First-principles data

crystal & space group & case & method & remark & result \\
\hline
amorphous 3:1:1 indium-gallium-zinc oxide & - & Ga atom (bonded to 4 O; 2.85 Å from the defect) at an O vacancy holding one H (charge -1; as H on metal; the missing O was bonded to 3 In and 1 Zn; nearest metals In at 2.0 Å, Zn at 2.2 Å, In at 2.3 Å, In at 2.3 Å and Ga at 3.0 Å) & LAK on r2SCAN geometries & such values missed their lab check; a learned potential made the glass; it may ionize in a larger cell; metals trap two of the electrons, and in HSE06 such forms are almost never as stable as charge +1; includes a lasting rearrangement of the glass & ⁷¹Ga QCC (C_Q) 17.5 MHz \\
bare RuAl(110) & - & ordered monolayer of the alkyne C12H5F17 (R-C≡CH → RCC* + ½ H2, R = 1H,1H,2H,2H-perfluorodecyl), 2.28 molecules per nm², 2 per cell & BEEF-vdW on rev-vdW-DF2 geometries & this kind of calculation missed its lab check; r2SCAN+rVV10's magnetism here may be an artefact; such changes were mostly too negative & change in work function after coating (Δφ) 0.05 eV \\
SiH3 adsorption on the Ru/Si-terminated CsCl-type RuSi(110) surface bearing 12.3 O per nm² & - & surface cell area 0.97 nm² & RPBE//rev-vdW-DF2 & the same calculation in rev-vdW-DF2 missed its lab check on clean surfaces; the surface itself rearranges; the layer rearranges into a lower form than its reference; the search may have missed a lower arrangement of the layer; may include a further rebuilding of the surface & formation energy (reference species: SiH4(g), H2(g)) 0.51 eV; change in E_ads with respect to the pristine surface (positive = less strongly bound) 1.33 eV \\
monoclinic ZrO2 & P2_1/c & Ti–N defect pair (Ti_{Zr}–N_{O}), charge 0, spin 1/2, on the O site with 3 Zr at a mean 2.09 Å, about C1 symmetry, nucleus: N with 1 Ti at 1.96 Å and 2 Zr at 2.18 to 2.24 Å, part of the defect and with the most spin & HSE06 & this charge is never the stable one & N_p↑ − N_p↓ in the atom's PAW sphere 0.526 electrons \\
cubic diamond (Fd-3m) with 1.56% substitution of C by Tl (dopant density 2.8×10²¹ cm⁻³) & - & neutral dopants in a periodic supercell, undoped r2SCAN lattice parameters, without SOC & r²SCAN & not checked against measurements; the valence band edge is ill-defined & calculated Ē_IB,maj − E_VBM of the lowest in-gap impurity band 0.41 eV; calculated lower band edge of the lowest impurity band in the majority-spin channel inside the gap, above the valence-band top 0.17 eV; calculated majority-spin lowest impurity band in the gap, top above the valence band maximum 1.20 eV; electron filling of the lowest-lying majority-spin impurity band within the bandgap 100 %; PDOS weight on Tl of the lowest majority-spin in-gap impurity state 27 %; share on Tl's neighbours of the lowest majority-spin impurity band in the gap 38 % \\
amorphous In-Zn oxide (In:Zn = 1:2) & - & Zn atom (bonded to 4 O and 1 H; to 4 O without the defect; 1.96 Å from the defect) at interstitial H (charge -1; as H on metal; nearest metals Zn at 1.7 Å, Zn at 2.0 Å, In at 2.0 Å, In at 2.8 Å and Zn at 3.3 Å) & r²SCAN & such values missed their lab check; a learned potential made the glass; it may ionize in a larger cell; usually not the lowest form at this charge & C_Q(⁶⁷Zn) -18.5 MHz; EFG asymmetry parameter η 0.55 \\
ordered Hf0.5Zr0.5O2 & P2_1 & interstitial Co (Co_{i}), ordered alloy, elemental reference states for all atomic chemical potentials & r2SCAN with HSE06 band edges & a lower state may be missing; not checked against measurements & defect formation energy at mid-gap 2.80 eV; lowest-formation-energy charge state at midgap 1 e \\
NH2/H-terminated AlN(10-10) (one NH2 on each top-layer Al, one H on each top-layer N) & - & Cl atom (bonded to Mo; Cl-Mo 2.31 Å) of intact adsorbed MoO2Cl2, surface coverage 1.08 nm⁻² & HSE06 ΔSCF on r2SCAN+rVV10 geometries & its lab check passed, but had no case like this & Cl 2p3/2 core-level binding energy (CLBE, from the surface's pre-adsorption vacuum level, aligned to one measured peak) 202.68 eV \\